DFT results

Calculations on the reaction O-H* + PCl3 → O-PCl2* + HCl on amorphous SiO$_2$ with 4.1 OH/nm² (cell footprint 1.45 nm², gas pressure set to 10 Pa) with transition-state theory on r²SCAN+rVV10 (remark: this method missed its lab check on sticking probabilities; one patch of a glass that a learned potential made; the slab has a lower form) yield a log10 of the net turnover frequency in s⁻¹ at 150 °C, neglecting competing reactions of -9.9, a log10 of the net turnover frequency in s⁻¹ at 250 °C, neglecting competing reactions of -8.0, a log10 of the net turnover frequency in s⁻¹ at 350 °C, neglecting competing reactions of -6.6 and a log10 of the net turnover frequency in s⁻¹ at 450 °C, neglecting competing reactions of -5.6.
With transition-state theory on rev-vdW-DF2//r²SCAN+rVV10, we obtain for the reaction N-H* + PCl3 → N-PCl2* + HCl on a-Si$_3$N$_4$ surface bearing 4.3 NH$_2$ groups and 4.3 NH groups per nm² (cell footprint 1.16 nm², gas pressure set to 10 Pa) (remark: this method missed its lab check on sticking probabilities; its edge-sharing tetrahedra may be unusually reactive; one patch of a glass that a learned potential made; the adsorbed by-product has given its proton to another atom; the adsorbed molecule has a nearly broken bond; the slab has a lower form) a log10 of the net turnover frequency in s⁻¹ at 150 °C, neglecting competing reactions of 4.3, a log10 of the net turnover frequency in s⁻¹ at 250 °C, neglecting competing reactions of 4.0, a log10 of the net turnover frequency in s⁻¹ at 350 °C, neglecting competing reactions of 3.5 and a log10 of the net turnover frequency in s⁻¹ at 450 °C, neglecting competing reactions of 3.0.
With transition-state theory on optB88-vdW//r²SCAN+rVV10, we obtain for the reaction Ru(EtCp)2 → C14H17Ru* + H* (by C-H scission; Ru(EtCp)2 = bis(ethylcyclopentadienyl)ruthenium) at a full inhibitor layer of diethyl sulfide (bound by Et2S → C4H9S* + ½ H2; 2.7 per nm²), less one molecule per cell, on bare (111) face of copper (cell footprint 1.48 nm², gas pressure set to 10 Pa) (remark: not checked against measurements; assumes that the H is carried off; the inhibitors move aside, over an unknown barrier; with estimated vibrations) a log10 of the net turnover frequency in s⁻¹ at 150 °C, neglecting competing reactions of -4.6, a log10 of the net turnover frequency in s⁻¹ at 250 °C, neglecting competing reactions of -3.8 and a log10 of the net turnover frequency in s⁻¹ at 350 °C, neglecting competing reactions of -3.2.
Calculations on the reaction MoCl5 → MoCl4* + Cl* on bare a-HfO$_2$ (cell footprint 1.19 nm², gas pressure set to 10 Pa) with transition-state theory on HSE06-D3(BJ)//r²SCAN+rVV10 (remark: r2SCAN+rVV10 missed its lab check on sticking probabilities; an upper limit; no saddle was found; one patch of a glass that a learned potential made) yield a log10 of the net turnover frequency in s⁻¹ at 150 °C, neglecting competing reactions of 4.2, a log10 of the net turnover frequency in s⁻¹ at 250 °C, neglecting competing reactions of 4.1, a log10 of the net turnover frequency in s⁻¹ at 350 °C, neglecting competing reactions of 4.1 and a log10 of the net turnover frequency in s⁻¹ at 450 °C, neglecting competing reactions of 4.1.
With transition-state theory on rev-vdW-DF2//r²SCAN+rVV10, we obtain for the reaction [C2H5S]* + HfCp(NMe2)3 → NMe2* + [C2H5S]Hf(C5H5)(NMe2)2 (HfCp(NMe2)3 = (cyclopentadienyl)tris(dimethylamido)hafnium) at a full inhibitor layer of ethanethiol (bound by EtSH → C2H5S* + ½ H2; 6.1 per nm²), less one molecule per cell, on bare (110) face of tungsten (cell footprint 1.48 nm², gas pressure set to 10 Pa) (remark: not checked against measurements; from a constrained structure, not a true saddle; the final products' energy is unknown; with estimated vibrations) a log10 of the net turnover frequency in s⁻¹ at 150 °C, neglecting competing reactions of -29.9, a log10 of the net turnover frequency in s⁻¹ at 250 °C, neglecting competing reactions of -25.6 and a log10 of the net turnover frequency in s⁻¹ at 350 °C, neglecting competing reactions of -22.6.
With transition-state theory on optB88-vdW//r²SCAN+rVV10, we obtain for the reaction Ru(chd)(CO)3 → Ru(chd)(CO)2* + CO (Ru(chd)(CO)3 = tricarbonyl(1,3-cyclohexadiene)ruthenium) on amorphous Al$_2$O$_3$ with 7.2 OH/nm² (cell footprint 1.11 nm², gas pressure set to 10 Pa) (remark: r2SCAN+rVV10 missed its lab check on sticking probabilities; one patch of a glass that a learned potential made; other bonds change too; the slab has a lower form) a log10 of the net turnover frequency in s⁻¹ at 150 °C, neglecting competing reactions of -6.2, a log10 of the net turnover frequency in s⁻¹ at 250 °C, neglecting competing reactions of -5.2, a log10 of the net turnover frequency in s⁻¹ at 350 °C, neglecting competing reactions of -4.5 and a log10 of the net turnover frequency in s⁻¹ at 450 °C, neglecting competing reactions of -4.0.
With transition-state theory on rev-vdW-DF2//r²SCAN+rVV10, we obtain for the reaction Ru(tmm)(CO)3 → Ru(tmm)(CO)2* + CO* (Ru(tmm)(CO)3 = tricarbonyl(trimethylenemethane)ruthenium) at a full inhibitor layer of thiophene (bound by thiophene → C4H3S* + ½ H2; 3.9 per nm²), less one molecule per cell, on pristine TiN(100) (cell footprint 1.78 nm², gas pressure set to 10 Pa) (remark: not checked against measurements; no saddle was found; the product can fall back, so it assumes a further step that takes 1 s; the products lie above the transition state; with estimated vibrations) a log10 of the net turnover frequency in s⁻¹ at 150 °C, neglecting competing reactions of -16.1, a log10 of the net turnover frequency in s⁻¹ at 250 °C, neglecting competing reactions of -15.6 and a log10 of the net turnover frequency in s⁻¹ at 350 °C, neglecting competing reactions of -15.2.
Calculations on the reaction MoO2Cl2 → MoO2Cl2* (between the inhibitors) at a full inhibitor layer of ethanethiol (bound by EtSH → C2H5S* + ½ H2; 5.9 per nm²) on bare Mo(110) (1.54 nm² cell, gas at 10 Pa) with transition-state theory on rev-vdW-DF2//r²SCAN+rVV10 (remark: not checked against measurements; from a constrained structure, not a true saddle; the adsorbed precursor is ionized, so this holds only at about one per cell; the inhibitors move aside, over an unknown barrier; the top may be a constrained point on the way into the layer; with estimated vibrations) yield a log10 of the net turnover frequency in s⁻¹ at 250 °C, neglecting competing reactions of -1.6, a log10 of the net turnover frequency in s⁻¹ at 400 °C, neglecting competing reactions of -1.3 and a log10 of the net turnover frequency in s⁻¹ at 550 °C, neglecting competing reactions of -1.1.
With transition-state theory on optB88-vdW//r²SCAN+rVV10, we obtain for the reaction Ru(PhEt)(Et-chd) → Ru(PhEt)* + Et-chd* (Ru(PhEt)(Et-chd) = (1-ethyl-1,4-cyclohexadiene)(ethylbenzene)ruthenium) at a full inhibitor layer of butanal (bound by butanal → C4H7O* + ½ H2; 3.8 per nm²) on bare (0001) face of ruthenium (cell footprint 1.57 nm², gas pressure set to 10 Pa) (remark: not checked against measurements; a surface atom is drawn up, over an unknown barrier; from a constrained structure, not a true saddle; its electronic state is in doubt; the final products' energy is unknown; the inhibitors move aside, over an unknown barrier; with estimated vibrations) a log10 of the net turnover frequency in s⁻¹ at 150 °C, neglecting competing reactions of -51.6, a log10 of the net turnover frequency in s⁻¹ at 250 °C, neglecting competing reactions of -41.8 and a log10 of the net turnover frequency in s⁻¹ at 350 °C, neglecting competing reactions of -35.1.
With transition-state theory on rev-vdW-DF2//r²SCAN+rVV10, we obtain for the reaction O-H* + Zr(NMe2)4 → O-Zr(NMe2)3* + HNMe2 (Zr(NMe2)4 = tetrakis(dimethylamido)zirconium) at a full inhibitor layer of (dimethylamino)trimethylsilane (bound by SiMe3(NMe2) + H* → SiC3H9* + C2H7N; 3.0 per nm²) on hydroxylated monoclinic ZrO2(-111), with 4.5 bridging OH per nm² (1.33 nm² cell, gas at 10 Pa) (remark: not checked against measurements; a higher saddle may lie on the way; no saddle was found; the products lie above the transition state; with estimated vibrations) a log10 of the net turnover frequency in s⁻¹ at 150 °C, neglecting competing reactions of -46.1, a log10 of the net turnover frequency in s⁻¹ at 250 °C, neglecting competing reactions of -38.7 and a log10 of the net turnover frequency in s⁻¹ at 350 °C, neglecting competing reactions of -33.6.
With transition-state theory on r²SCAN+rVV10, we obtain for the reaction O-H* + Ru(tmm)(CO)3 → O-Ru(CO)3(tmm·H)* (Ru(tmm)(CO)3 = tricarbonyl(trimethylenemethane)ruthenium) at a full inhibitor layer of trimethoxy(propyl)silane (bound by Si(nPr)(OMe)3 + H* → SiC5H13O2* + CH4O; 1.6 per nm²) on amorphous Ta$_2$O$_5$ with 4.7 OH/nm² (cell footprint 1.27 nm², gas pressure set to 10 Pa) (remark: not checked against measurements; a higher saddle may lie on the way; an unconfirmed saddle; one patch of a glass that a learned potential made; the product can fall back, so it assumes a further step that takes 1 s; the slab has a lower form; with estimated vibrations) a log10 of the net turnover frequency in s⁻¹ at 150 °C, neglecting competing reactions of -9.9, a log10 of the net turnover frequency in s⁻¹ at 250 °C, neglecting competing reactions of -8.9 and a log10 of the net turnover frequency in s⁻¹ at 350 °C, neglecting competing reactions of -9.7.
Calculations on the reaction H2 → H* + H* on W native oxide, modeled as a-WO$_3$ with 4.1 OH/nm² (cell footprint 1.46 nm², gas pressure set to 10 Pa) with transition-state theory on ωB97M-V//r²SCAN+rVV10 (remark: r2SCAN+rVV10 missed its lab check on barriers; one patch of a glass that a learned potential made; the product can fall back, so it assumes a further step that takes 1 s; with estimated vibrations) yield a log10 of the net turnover frequency in s⁻¹ at 150 °C, neglecting competing reactions of -20.5, a log10 of the net turnover frequency in s⁻¹ at 250 °C, neglecting competing reactions of -18.5, a log10 of the net turnover frequency in s⁻¹ at 350 °C, neglecting competing reactions of -17.2 and a log10 of the net turnover frequency in s⁻¹ at 450 °C, neglecting competing reactions of -16.2.
Calculations on the reaction O-H* + MoCl5 → O-MoCl4* + HCl at a full inhibitor layer of bis(dimethylamino)dimethylsilane (bound by SiMe2(NMe2)2 + H* → SiC4H12N* + C2H7N; 1.4 per nm²) on Cu native-oxide surrogate, Cu$_2$O(100) with 5.6 bridging OH per square nanometer (cell footprint 1.43 nm², gas pressure set to 10 Pa) with transition-state theory on r²SCAN+rVV10 (remark: not checked against measurements; an unconfirmed saddle; with estimated vibrations) yield a log10 of the net turnover frequency in s⁻¹ at 250 °C, neglecting competing reactions of 4.1, a log10 of the net turnover frequency in s⁻¹ at 400 °C, neglecting competing reactions of 4.1 and a log10 of the net turnover frequency in s⁻¹ at 550 °C, neglecting competing reactions of 4.0.
With transition-state theory on r²SCAN+rVV10, we obtain for the reaction Hf(NMe2)4 → C8H23HfN4* + H* (by C-H scission; Hf(NMe2)4 = tetrakis(dimethylamido)hafnium) at a full inhibitor layer of butanethiol (bound by BuSH → C4H9S* + ½ H2; 6.1 per nm²) on bare (0001) face of cobalt (cell footprint 1.47 nm², gas pressure set to 10 Pa) (remark: not checked against measurements; a surface atom is drawn up, over an unknown barrier; from a constrained structure, not a true saddle; the final products' energy is unknown; with estimated vibrations) a log10 of the net turnover frequency in s⁻¹ at 150 °C, neglecting competing reactions of -59.0, a log10 of the net turnover frequency in s⁻¹ at 250 °C, neglecting competing reactions of -48.7 and a log10 of the net turnover frequency in s⁻¹ at 350 °C, neglecting competing reactions of -41.8.